DFT results

Calculations on the TS of the protolysis WCl6(g) + CH3OH(g) → W(CH3O)Cl5(g) + HCl(g) (via the spin-singlet route) with ωB97X-V yield a W-Cl distance (breaking bond) of 3.04 Å, a Mayer bond order of the breaking W–Cl bond of 0.43, a H-O distance (breaking bond) of 1.19 Å, a Mayer bond order of the breaking H–O bond of 0.42, a r(W–O) for the bond being formed of 2.04 Å and a W–O Mayer bond order (forming bond) of 0.71.
With ωB97X-D3(BJ), we obtain for gaseous WCl2⁻ (quartet, anion of: tungsten dichloride) (remark: a ground state's spin is unsure) a r(W-Cl) (center to ligand) of 2.328 Å and an angle Cl-W-Cl of 180 deg.
Calculations on the gas-phase encounter complex of WCl5 and SiF(OSiH3)3 leading to WCl4F and SiCl(OSiH3)3 (doublet; second reactant: a molecular model of a fluoride; surface modeled: silica) with ωB97X-D3(BJ) yield a W–Cl separation for the bond that undergoes scission in the reaction of 2.32 Å, a bond order (Mayer) of the W–Cl bond broken on going from reactants to products of 1.03, a Si–F separation for the bond that undergoes scission in the reaction of 1.57 Å, a bond order (Mayer) of the Si–F bond broken on going from reactants to products of 1.23, a r(W–F) for the bond made in the reaction of 3.65 Å and a Mayer bond order for the tungsten–fluorine bond established in the course of the reaction of 0.00.
Calculations on the post-reaction complex of the abstraction WCl5 + SiCl3 → WCl4 + SiCl4 in the gas phase (triplet spin state) with ωB97X-D3(BJ) yield a W–Cl separation for the bond that undergoes scission in the reaction of 2.72 Å, a bond order (Mayer) of the W–Cl bond broken on going from reactants to products of 0.26, a r(Si–Cl) for the bond made in the reaction of 2.07 Å and a Mayer bond order for the silicon–chlorine bond established in the course of the reaction of 1.06.
With ωB97X-D3(BJ), we obtain for the transition state of the gas-phase ligand exchange WCl5 + SiH2Cl2 → WHCl4 + SiHCl3 (doublet path) a W-Cl distance (breaking bond) of 2.52 Å, a Mayer bond order of the breaking W–Cl bond of 0.50, a Si-H distance (breaking bond) of 1.69 Å, a Mayer bond order of the breaking Si–H bond of 0.40, a r(W–H) for the bond being formed of 1.78 Å and a W–H Mayer bond order (forming bond) of 0.51.
With ωB97X-D3(BJ), we obtain for the gas-phase ligand-exchange reaction WCl6 + Zn(C2H5)2 → W(C2H5)Cl5 + Zn(C2H5)Cl a W–Cl interatomic distance for the bond that reacts in the first reactant of 2.27 Å, a Mayer bond index for the W-Cl bond that reacts in the first reactant of 1.17, a Hirshfeld atomic charge on tungsten in reactant 1 of 0.57 e, a r(Zn-C) for the reacting bond of reactant 2 of 1.96 Å, a Mayer bond index for the Zn-C bond that reacts in the second reactant of 0.97 and a Hirshfeld charge at the Zn center of the second reactant of 0.48 e.
With ωB97X-D3(BJ), we obtain for the WCl6 + CH3 → WCl5 + CH3Cl TS (abstraction, gas phase) (S = 1/2 pathway) a W-Cl distance (breaking bond) of 2.27 Å, a Mayer bond order of the breaking W–Cl bond of 1.14, a r(C–Cl) for the bond being formed of 2.74 Å and a C–Cl Mayer bond order (forming bond) of 0.11.
Calculations on the TS of the protolysis WCl6(g) + N2H4(g) → W(NH2NH)Cl5(g) + HCl(g) (via the spin-singlet route) with ωB97X-D3(BJ) yield a W-Cl distance (breaking bond) of 3.48 Å, a Mayer bond order of the breaking W–Cl bond of 0.28, a H-N distance (breaking bond) of 1.19 Å, a Mayer bond order of the breaking H–N bond of 0.53, a r(W–N) for the bond being formed of 2.16 Å and a W–N Mayer bond order (forming bond) of 0.84.
Calculations on the gas-phase ligand-exchange reaction WOF4 + AlCl3 → WOClF3 + AlCl2F with ωB97X-D3(BJ) yield a length of the newly formed W–Cl bond in the first product of 2.27 Å, a Mayer's bond order for the new tungsten-chlorine bond in the first-listed product of 1.13, a W Hirshfeld charge (first product) of 0.92 e, a newly formed Al–F bond distance in product 2 of 1.64 Å, an Al–F Mayer bond order in the second product (new bond) of 1.15 and a partial atomic charge of aluminum in the second product (Hirshfeld method) of 0.64 e.
Calculations on the gas-phase reaction WCl5 + Si(OCH3)(OSiH3)3 → W(CH3O)Cl4 + SiCl(OSiH3)3 (second reactant: a molecular model of a methoxy group; surface modeled: silica) with ωB97X-D3(BJ) yield a W–Cl interatomic distance for the bond that reacts in the first reactant of 2.30 Å, a Mayer bond index for the W-Cl bond that reacts in the first reactant of 1.10, a Hirshfeld atomic charge on tungsten in reactant 1 of 0.51 e, a r(Si-O) for the reacting bond of reactant 2 of 1.62 Å, a Mayer bond index for the Si-O bond that reacts in the second reactant of 1.24 and a q_Hirshfeld(Si) at the reaction site in reactant 2 of 0.6 e.
With ωB97X-D3(BJ), we obtain for the gas-phase reaction WF6 + SiCl(OSiH3)3 → WClF5 + SiF(OSiH3)3 (second reactant: a molecular model of a chloride; surface modeled: silica) a length of the newly formed W–Cl bond in the first product of 2.26 Å, a Mayer's bond order for the new tungsten-chlorine bond in the first-listed product of 1.21, a W Hirshfeld charge (first product) of 0.91 e, a newly formed Si–F bond distance in product 2 of 1.58 Å, a Si–F Mayer bond order in the second product (new bond) of 1.22 and a Hirshfeld charge of the reaction-site Si atom in the second product of 0.63 e.
Calculations on the WCl5 + SiCl4 abstraction channel of the gas-phase WCl6 + SiCl3 reaction with ωB97X-D3(BJ) yield a W–Cl interatomic distance for the bond that reacts in the first reactant of 2.27 Å, a Mayer bond index for the W-Cl bond that reacts in the first reactant of 1.17 and a Hirshfeld atomic charge on tungsten in reactant 1 of 0.57 e.
With ωB97X-D3(BJ), we obtain for the gas-phase ligand exchange WH2Cp2 + Al(CH3)2Cl → WHCp2Cl + AlH(CH3)2 a length of the newly formed W–Cl bond in the first product of 2.45 Å, a Mayer's bond order for the new tungsten-chlorine bond in the first-listed product of 0.83, a W Hirshfeld charge (first product) of 0.27 e, a newly formed Al–H bond distance in product 2 of 1.59 Å, an Al–H Mayer bond order in the second product (new bond) of 0.94 and a partial atomic charge of aluminum in the second product (Hirshfeld method) of 0.55 e.
Calculations on the gas-phase ligand exchange WOCl4 + SiH(CH3)3 → WH(O)Cl3 + SiCl(CH3)3 with ωB97X-D3(BJ) yield a W–Cl interatomic distance for the bond that reacts in the first reactant of 2.28 Å, a Mayer bond index for the W-Cl bond that reacts in the first reactant of 1.10, a Hirshfeld atomic charge on tungsten in reactant 1 of 0.69 e, a r(Si-H) for the reacting bond of reactant 2 of 1.49 Å, a Mayer bond index for the Si-H bond that reacts in the second reactant of 0.94 and a Hirshfeld charge at the Si center of the second reactant of 0.36 e.
With ωB97X-D3(BJ), we obtain for the activated complex through which WCl6 and AlI3 exchange ligands in the gas phase to form WCl5I and AlClI2 (via the spin-singlet route) a W-Cl distance (breaking bond) of 2.55 Å, a Mayer bond order of the breaking W–Cl bond of 0.58, an Al-I distance (breaking bond) of 2.48 Å, a Mayer bond order of the breaking Al–I bond of 0.99, a r(W–I) for the bond being formed of 3.73 Å and a W–I Mayer bond order (forming bond) of 0.29.
With ωB97X-D3(BJ), we obtain for the reactant complex (RC) of the protolysis WOCl4(g) + HCOOH(g) → WO(HCOO)Cl3(g) + HCl(g) (singlet state) a W–Cl separation for the bond that undergoes scission in the reaction of 2.37 Å, a bond order (Mayer) of the W–Cl bond broken on going from reactants to products of 0.88, a H–O separation for the bond that undergoes scission in the reaction of 0.99 Å, a bond order (Mayer) of the H–O bond broken on going from reactants to products of 0.89, a r(W–O) for the bond made in the reaction of 2.36 Å and a Mayer bond order for the tungsten–oxygen bond established in the course of the reaction of 0.26.
With ωB97X-D3(BJ), we obtain for the product complex of the gas-phase ligand exchange WCl5 + Si2H6 → WHCl4 + SiH3SiH2Cl (doublet) a W–Cl separation for the bond that undergoes scission in the reaction of 2.69 Å, a bond order (Mayer) of the W–Cl bond broken on going from reactants to products of 0.33, a Si–H separation for the bond that undergoes scission in the reaction of 2.51 Å, a bond order (Mayer) of the Si–H bond broken on going from reactants to products of 0.03, a r(W–H) for the bond made in the reaction of 1.69 Å and a Mayer bond order for the tungsten–hydrogen bond established in the course of the reaction of 0.88.
Calculations on the WCl4 + SiCl4 abstraction channel of the gas-phase WCl5 + SiCl3 reaction with ωB97X-D3(BJ) yield a W–Cl interatomic distance for the bond that reacts in the first reactant of 2.30 Å, a Mayer bond index for the W-Cl bond that reacts in the first reactant of 1.10 and a Hirshfeld atomic charge on tungsten in reactant 1 of 0.51 e.
With ωB97X-D3(BJ), we obtain for the protonolysis reaction WCl5 + HN(CH3)2 → W(N(CH3)2)Cl4 + HCl in the gas phase a W–Cl interatomic distance for the bond that reacts in the first reactant of 2.30 Å, a Mayer bond index for the W-Cl bond that reacts in the first reactant of 1.10, a Hirshfeld atomic charge on tungsten in reactant 1 of 0.51 e, a r(H-N) for the reacting bond of reactant 2 of 1.01 Å and a Mayer bond index for the H-N bond that reacts in the second reactant of 0.98.
Calculations on the gas-phase ligand-exchange reaction WOCl4 + Si2H6 → WH(O)Cl3 + SiH3SiH2Cl with ωB97X-D3(BJ) yield a W–Cl interatomic distance for the bond that reacts in the first reactant of 2.28 Å, a Mayer bond index for the W-Cl bond that reacts in the first reactant of 1.10, a Hirshfeld atomic charge on tungsten in reactant 1 of 0.69 e, a r(Si-H) for the reacting bond of reactant 2 of 1.49 Å, a Mayer bond index for the Si-H bond that reacts in the second reactant of 0.95 and a q_Hirshfeld(Si) at the reaction site in reactant 2 of 0.2 e.
With ωB97X-D3(BJ), we obtain for the protolysis transition state (WCl5 + (CH3)3CNH2 → W((CH3)3CNH)Cl4 + HCl, gas phase) (S = 1/2 pathway) a W-Cl distance (breaking bond) of 2.75 Å, a Mayer bond order of the breaking W–Cl bond of 0.40, a H-N distance (breaking bond) of 1.60 Å, a Mayer bond order of the breaking H–N bond of 0.16, a r(W–N) for the bond being formed of 1.99 Å and a W–N Mayer bond order (forming bond) of 1.00.
With ωB97X-D3(BJ), we obtain for the protolytic elimination of HCl from WCl5 + N2H4 to form W(NH2NH)Cl4 in the gas phase a W–Cl interatomic distance for the bond that reacts in the first reactant of 2.30 Å, a Mayer bond index for the W-Cl bond that reacts in the first reactant of 1.10, a Hirshfeld atomic charge on tungsten in reactant 1 of 0.51 e, a r(H-N) for the reacting bond of reactant 2 of 1.02 Å and a Mayer bond index for the H-N bond that reacts in the second reactant of 0.99.
Calculations on the transition state of the gas-phase abstraction WO2Cl2 + SiH3 → WO2Cl + SiH3Cl (doublet path) with ωB97X-D3(BJ) yield a W-Cl distance (breaking bond) of 2.47 Å, a Mayer bond order of the breaking W–Cl bond of 0.53, a r(Si–Cl) for the bond being formed of 2.28 Å and a Si–Cl Mayer bond order (forming bond) of 0.71.
With ωB97X-D3(BJ), we obtain for the activated complex through which WO2Cl2 and Zn(C2H5)2 exchange ligands in the gas phase to form WO2(C2H5)Cl and Zn(C2H5)Cl (via the spin-singlet route) a W-Cl distance (breaking bond) of 2.28 Å, a Mayer bond order of the breaking W–Cl bond of 1.05, a Zn-C distance (breaking bond) of 1.98 Å, a Mayer bond order of the breaking Zn–C bond of 0.87, a r(W–C) for the bond being formed of 3.09 Å and a W–C Mayer bond order (forming bond) of 0.14.
Calculations on an intermediate species in the vapor-phase ligand exchange of WO2Cl2 with BH3 producing WH(O)2Cl and BH2Cl (singlet, both breaking and forming bonds present) with ωB97X-D3(BJ) yield a W–Cl separation for the bond that undergoes scission in the reaction of 2.44 Å, a bond order (Mayer) of the W–Cl bond broken on going from reactants to products of 0.57, a B–H separation for the bond that undergoes scission in the reaction of 1.29 Å, a bond order (Mayer) of the B–H bond broken on going from reactants to products of 0.58, a r(W–H) for the bond made in the reaction of 1.89 Å and a Mayer bond order for the tungsten–hydrogen bond established in the course of the reaction of 0.34.
With ωB97X-D3(BJ), we obtain for the activated complex through which WCl6 and SiH(CH3)3 exchange ligands in the gas phase to form WHCl5 and SiCl(CH3)3 (via the spin-singlet route) a W-Cl distance (breaking bond) of 2.48 Å, a Mayer bond order of the breaking W–Cl bond of 0.74, a Si-H distance (breaking bond) of 1.68 Å, a Mayer bond order of the breaking Si–H bond of 0.34, a r(W–H) for the bond being formed of 1.76 Å and a W–H Mayer bond order (forming bond) of 0.51.